wurtzite zinc oxide, Rh_Zn, total magnetic moment 1 μB for q = +2 and 2 μB for q = +1 | r2SCAN meta-GGA (remark: such values missed their lab check) | energy of the effective phonon mode at charge +2, 1D configuration coordinate for the +2/+1 transition 27 meV | reorganisation energy λ for q = +1, starting at the q = +2 equilibrium geometry 0.81 eV | HR factor, q = +1, starting at the q = +2 geometry 24 | energy of the effective phonon mode at charge +1, 1D configuration coordinate for the +2/+1 transition 29 meV
monoclinic HfO2 [P21/c], Rh on Hf's site, net spin 3 μB at charge +2 and 2 μB at charge +1 | HSE06 hybrid DFT (remark: the same atoms are lower as another defect; the spin is unsure; such values missed their lab check) | energy of the effective phonon mode at charge +2, 1D configuration coordinate for the +2/+1 transition 26 meV | reorganisation energy λ for q = +1, starting at the q = +2 equilibrium geometry 1.15 eV | HR factor, q = +1, starting at the q = +2 geometry 33 | energy of the effective phonon mode at charge +1, 1D configuration coordinate for the +2/+1 transition 30 meV | 0 K emission peak width (FWHM) for capture of a CBM electron by the +2 charge state 0.52 eV
IGZO (InGaZnO4) [P2/m], O_i, cation-ordered structure, total magnetic moment 1 μB for q = +1 and 0 μB for q = 0 | HSE06 hybrid DFT (remark: such values missed their lab check) | energy of the effective phonon mode at charge +1, 1D configuration coordinate for the +1/0 transition 30 meV | reorganisation energy λ for q = 0, starting at the q = +1 equilibrium geometry 1.50 eV | HR factor, q = 0, starting at the q = +1 geometry 41 | energy of the effective phonon mode at charge 0, 1D configuration coordinate for the +1/0 transition 33 meV | 0 K emission peak width (FWHM) for capture of a CBM electron by the +1 charge state 0.58 eV
bixbyite In2O3 [Ia-3], Sc on In's site, on the In site with 6 O neighbours at a mean 2.19 Å, net spin 1 μB at charge +1 and 0 μB at charge 0 | HSE06 hybrid DFT (remark: such values missed their lab check) | energy of the effective phonon mode at charge +1, 1D configuration coordinate for the +1/0 transition 25 meV | reorganisation energy λ for q = 0, starting at the q = +1 equilibrium geometry 1.13 eV | HR factor, q = 0, starting at the q = +1 geometry 30 | energy of the effective phonon mode at charge 0, 1D configuration coordinate for the +1/0 transition 34 meV | 0 K emission peak width (FWHM) for capture of a CBM electron by the +1 charge state 0.52 eV